Computed values

[DFT (r2SCAN)] ordered PdNiSn0.5Ge0.5 (P-1): volume per atom = 14.7 A^3/atom
[HSEsol] CNTi2 (P3m1), Sn-on-Ti substitution (site 1 of 6), 1 in 24: N(E) within ~0.4 eV of E_F = 0.236 states/eV per atom